## cubic HfCr<sub>3</sub>N<sub>4</sub> [Pm-3m]
r2SCAN results
remark: not the ground state
average DOS within approximately ±0.2 eV of the Fermi level: 0.202 states/eV per atom
spin polarization near the Fermi level: 17.92 %
arithmetic mean of the Voigt and Reuss shear moduli: 185.3 GPa
VRH-averaged elastic modulus E: 448.8 GPa
single-crystal elastic constant C11: 556.5 GPa
single-crystal elastic constant C12: 109.7 GPa

## tetragonal YRu<sub>2</sub>Si<sub>2</sub> [I4/mmm], pressure: 12 GPa
LDA results
average DOS within approximately ±0.2 eV of the Fermi level: 0.498 states/eV per atom

## tetragonal PtCu<sub>2</sub> [I4/mmm]
LDA results
average DOS within approximately ±0.2 eV of the Fermi level: 0.389 states/eV per atom
avg. Fermi velocity v<sub>F</sub>: 7.608 10⁵ m/s

## orthorhombic TaSiCSn [Pmm2]
PW91 results
remark: doubtful
average DOS within approximately ±0.2 eV of the Fermi level: 0.629 states/eV per atom
avg. Fermi velocity v<sub>F</sub>: 3.086 10⁵ m/s